First-principles data

1. BaIrAl4 [Pmma]: GGA-PBEsol N(E) within ~0.4 eV of E_F 0.349 states/eV per atom, G_VRH 41.53 GPa, polycrystalline Young's modulus (Hill) 102.0 GPa, highest Γ-point phonon frequency of the simulation cell 478.1 cm^-1, Poisson's ratio ν_H in the Hill approximation 0.228, longitudinal wave speed c_L in a polycrystal 4.503 km s⁻¹
2. MoSi2-type Au2Al (101) [I4/mmm, no. 139], film 15.6 angstroms in thickness: MS0 electron work function 4.84 eV
3. Mg7InSn2 [I4/mmm, no. 139]: r²SCAN cell length a 4.815 Å, length of lattice vector c 21.01 Å, mass density 3.561 g cm⁻³, avg. NN distance r_NN 2.963 Å, shortest interatomic distance 2.938 Å
4. BaPd2Sb2 [P4/nmm, no. 129], As atom occupying a Sb lattice site (4-fold site), substituted fraction x = 1/12: r²SCAN+SOC N(E) within ~0.4 eV of E_F 0.501 states/eV per atom
5. Nb4Mn6SiGe [P-3m1, no. 164]: LDA N(E) within ~0.4 eV of E_F 1.175 states/eV per atom, spin polarization near the Fermi level 39.97 %, maximum site-projected spin moment 0.971 μ_B
6. ordered Sn0.125Ge0.6875Si0.1875 [Pm, no. 6], neutral Si antisite on the Ge site (site 5 of 11), cell size N_atoms = 32: r²SCAN average outward displacement of the defect's nearest neighbors -0.035 Å, largest atomic shift in the host crystal 0.043 Å
7. Th2N2Se [P-3m1], (11-20) surface, 4.0 Å film: HSE calculated energy band gap 2.33 eV
8. Cd3Zn2S4Te [Imm2], neutral Te-on-Zn antisite (next to 4 S), 30-atom cell, from the pure elements: r²SCAN+D4 defect formation enthalpy ΔH_f 3.42 eV